ZrFeCo (Imma, #74), NSP calculation by DFT (r2SCAN) -> volume 13.4 Å3/atom